Calculated properties

Crystal; System; Method; Remark; Result
model of the native oxide film on cobalt, wurtzite CoO(0001) with bridging OH at a surface density of 5.7 nm⁻²; "reaction HfCl4 → HfCl3* + Cl* at a full inhibitor layer of acetylacetone (enol) (bound by Hacac + OH* → C5H7O2* + H2O; 2.8 per nm²), less one molecule per cell,, 1.40 nm² surface unit cell, gas-phase pressure of 10 Pa"; transition-state theory on r²SCAN+rVV10; "not checked against measurements; an unconfirmed saddle; with estimated vibrations"; log10 of the pre-exponential factor for the reaction from the adsorbed state in s⁻¹ at 250 °C 13.1
Si(100) (2×1) reconstructed surface with every dimer atom capped by one Cl; reaction B2H6 → B2H5* + H* (opening one of the surface's Si-Si bonds), 1.18 nm² surface unit cell, gas-phase pressure of 10 Pa; transition-state theory on r²SCAN+rVV10; "this method missed its lab check on sticking probabilities; with estimated vibrations"; "log10 of the pre-exponential factor for the reaction from the adsorbed state in s⁻¹ at 250 °C 11.2; log10 of the forward rate constant from the adsorbed state (s⁻¹) at 250 °C -12.4"
methyl-functionalized amorphous SiO2 (model of SiOCH) with 2.8 Si-CH3/nm² and 1.4 OH/nm²; reaction O-H* + HfCp(NMe2)3 → O-Hf(NMe2)3* + CpH (HfCp(NMe2)3 = (cyclopentadienyl)tris(dimethylamido)hafnium), 1.45 nm² surface unit cell, gas-phase pressure of 10 Pa; transition-state theory on r²SCAN+rVV10; "this method missed its lab check on sticking probabilities; one patch of a glass that a learned potential made; the slab may have a lower form; with estimated vibrations"; "log10 of the pre-exponential factor for the reaction from the adsorbed state in s⁻¹ at 250 °C 12.5; log10 of the forward rate constant from the adsorbed state (s⁻¹) at 250 °C 2.2"
pristine Ru(0001); "reaction RuO4 → RuO3* + O* at a full inhibitor layer of HCOOH (bound by HCOOH → CHO2* + ½ H2; 7.6 per nm²), 1.57 nm² surface unit cell, gas-phase pressure of 10 Pa"; transition-state theory on r²SCAN+rVV10; "not checked against measurements; from a constrained structure, not a true saddle; other bonds change too; the top may be a constrained point on the way into the layer; with estimated vibrations"; "log10 of the pre-exponential factor for the reaction from the adsorbed state in s⁻¹ at 250 °C 13.2; log10 of the forward rate constant from the adsorbed state (s⁻¹) at 250 °C 2.8"